r²SCAN run on Si2N2O [Cmc21], +4.5% biaxial strain in the (001) plane finished: energy relative to the unstrained cell = 57.05 meV/atom, mean in-plane stress, positive in tension = 17.08 GPa
MACE-MPA-0 (machine-learned potential) run on trigonal MgCd₂As₂ [P3̄m1] (remark: without LO-TO splitting) finished: highest zone-center phonon frequency = 164 cm-1